Sr2CuO2Br (R-3m) | r²SCAN+U+rVV10 | calculated band gap 3.24 eV